DFT results

DFT (PBEsol) run on TaNb2W3 in P4/mmm finished: DOS near E_F (about ±0.4 eV) = 0.702 states/eV per atom
HSE06 hybrid DFT run on MgCdSn2P2As2 in P1, -1.5% uniaxial strain along [100] finished: V/N = 26.4 A^3/atom
r2SCAN+D4 run on ZnMg3S3Se in R3m, +1.5% biaxial strain in the (11-20) plane finished: energy relative to the unstrained structure = 3.388 meV/atom, mean biaxial stress (tension positive) = 1.609 GPa
r2SCAN0 run on ilmenite NiTiO3, +4.5% uniaxial strain along [1-100] (remark: not the ground state) finished: calculated bandgap = 5.48 eV
HSE06+D3(BJ) run on PdNb2S4Te2 in C2/m finished: V/N = 19.8 A^3/atom
DFT-LDA run on CaMg2Sb2 in P-3m1, +1% biaxial strain in the (0001) plane finished: hole eff. mass (directional harmonic avg.) = 0.197 mₑ
r2SCAN meta-GGA run on W2SiGe in P2/m finished: ΔE_f = 0.42 eV per atom
r2SCAN meta-GGA run on CuGaW2O8 in C2/c finished: ΔE_f = -2.03 eV per atom
r2SCAN meta-GGA run on KNaAg2C4N4 in P2/m, at 2 GPa finished: lowest ω_opt(Γ) (< 0 if imaginary) = 29.55 cm-1
r2SCAN+D3(BJ)-ATM run on BaSrTlTaO6 in F-43m finished: mean electronic dielectric constant ε_∞ = 4.635, isotropically averaged refractive index n(λ → ∞) = 2.153, birefringence (n_e − n_o) = 0.000
HISS run on ordered Sc0.5Al0.25Ga0.25N in C2/m (remark: without LO-TO splitting) finished: maximum zone-center phonon frequency (no LO-TO splitting) = 724 cm-1
optB86b-vdW run on Sc2As in P4/nmm finished: DOS near E_F (about ±0.2 eV) = 0.794 states/eV per atom
DFT (PBEsol) run on TaRu5Si4 in P4/mmm, +1.5% biaxial strain in the (110) plane finished: lowest ω_opt(Γ) (< 0 if imaginary) = 31.71 cm-1
DFT (PBEsol) run on MgMoRh2 in P4/mmm finished: compression modulus = 179 GPa
r2SCAN+rVV10 run on TaCo5 in Cmmm, on the lattice of TaRh5 finished: DOS near E_F (about ±0.2 eV) = 0.895 states/eV per atom, spin polarisation in the vicinity of the Fermi level = -18.29 %, maximum atom-resolved spin moment = 1.880 μ_B
r2SCAN meta-GGA run on Cu2BiAlOSe3 in P1 finished: ΔE_f = -0.71 eV per atom